DFT results

Within HSE06 on r2SCAN geometries, an In atom (neighbours O at 2.04, 2.11, 2.13, 2.15 and 2.18 Å; nearest metal Zn at 2.91 Å; 3.06 Å from the defect) at interstitial H (charge 0; as H on metal; nearest metals Zn at 1.7 Å, Zn at 1.7 Å, Ga at 2.8 Å, In at 3.1 Å and In at 3.2 Å) in amorphous InGaZnO4 (cooled at 3 K/ps) (remark: a learned potential made the glass; the structure isn't a minimum in HSE06; this method's Ga and In couplings were 30 to 70% too small in two measured radicals; the isotropic part lacks core polarization; this form is never the stable one in HSE06) is found to have a ¹¹⁵In Fermi contact hyperfine coupling of -43.6 MHz, a weakest principal hyperfine coupling to the indium-115 nucleus of -42.6 MHz, a ¹¹⁵In A-tensor principal value (middle by absolute value) of -43.1 MHz and an A_max(¹¹⁵In) (hyperfine principal value of largest magnitude) of -45.1 MHz.